a near-interface Ga dangling bond (three N neighbours) with an extra O, SiO2 on polar-face Al0.25Ga0.75N (in Al0.25Ga0.75N, 0.6 Å from the metal-polar Al0.25Ga0.75N(0001)/SiO2 interface (no. 1)) was studied in HSE06 (remark: one site in one model; a metastable level; a lower structure may be missing; the passivant also bonds to other atoms; this method missed its lab check), where its transition level above valence band of Al0.25Ga0.75N (0/-1) equals 1.03 eV.
Within HSE06, the Se-for-N substitution at a threefold N bonded to two Si and one Ga, close to the interface between Si3N4 and the polar faces of Al0.25Ga0.75N (1.3 Å into amorphous Si3N4 from interface 1 (metal-polar Al0.25Ga0.75N(0001)/Si3N4)) (remark: one site in one model; the defect moves or rebonds away from this site; this method missed its lab check) is found to have a transition level above valence band of Al0.25Ga0.75N (+2/0) of 1.29 eV.
Within TASK, N-on-O substitution close to the Al2O3/Al0.25Ga0.75N(0001) heterointerface (2.8 Å from the Ga-face Al0.25Ga0.75N (0001) interface (interface 1) into the amorphous Al2O3, bonded to 4 Al) (remark: one site in one model; the glass itself may hold the carrier; includes a wider rearrangement of the stack; its depth differs with its charge; the same calculation in HSE06 missed its lab check) is found to have a transition level above valence band of Al0.25Ga0.75N (+2/+1) of 0.38 eV and a transition level above valence band of Al0.25Ga0.75N (+1/-1) of 0.73 eV.